Simulation summary

PtIn6Ge2O9 (space group Fm-3m, cubic), electron transport / HSE06 + SOC / maximum PF/τ at 300 K 9.0 ×10¹⁰ W/(m K² s) / maximum PF/τ at 600 K 25 ×10¹⁰ W/(m K² s) / maximum PF/τ at 900 K 43 ×10¹⁰ W/(m K² s)
Mg2ZnF6 (space group Pnnm), holes / r2SCAN + SOC (remark: The holes are so heavy that they may hop rather than move in bands, which the calculation assumes) / maximum PF/τ at 300 K 10 ×10¹⁰ W/(m K² s) / maximum PF/τ at 600 K 8.4 ×10¹⁰ W/(m K² s) / maximum PF/τ at 900 K 6.5 ×10¹⁰ W/(m K² s)
Ba3(BO3)As (space group P63/mmc, hexagonal), electron transport / HSE06 + SOC / maximum PF/τ at 300 K 13 ×10¹⁰ W/(m K² s) / maximum PF/τ at 600 K 32 ×10¹⁰ W/(m K² s) / maximum PF/τ at 900 K 44 ×10¹⁰ W/(m K² s)
TiSnO3 (space group P21/m, monoclinic), electron transport / r2SCAN + SOC / maximum PF/τ at 300 K 11 ×10¹⁰ W/(m K² s) / maximum PF/τ at 600 K 25 ×10¹⁰ W/(m K² s) / maximum PF/τ at 900 K 29 ×10¹⁰ W/(m K² s)
alpha-yttrium sulfofluoride (space group P4/nmm, tetragonal), p-type carriers / HSE06 + SOC / maximum PF/τ at 300 K 10 ×10¹⁰ W/(m K² s) / maximum PF/τ at 600 K 26 ×10¹⁰ W/(m K² s) / maximum PF/τ at 900 K 49 ×10¹⁰ W/(m K² s)
InSiS3 (space group C2/m), electrons / r2SCAN + SOC / highest power factor normalised by the relaxation time at 300 K with a Seebeck coefficient of magnitude no less than 100 microvolts per K 8.8 ×10¹⁰ W/(m K² s)
YInS2 (space group R3m, rhombohedral), electron transport / HSE06 + SOC / maximum PF/τ at 300 K 27 ×10¹⁰ W/(m K² s) / maximum PF/τ at 600 K 58 ×10¹⁰ W/(m K² s) / maximum PF/τ at 900 K 78 ×10¹⁰ W/(m K² s)
BaSrMgAsP (space group Cmc21, orthorhombic), electron transport / HSE06 + SOC / maximum PF/τ at 300 K 4.7 ×10¹⁰ W/(m K² s) / maximum PF/τ at 600 K 16 ×10¹⁰ W/(m K² s) / maximum PF/τ at 900 K 31 ×10¹⁰ W/(m K² s)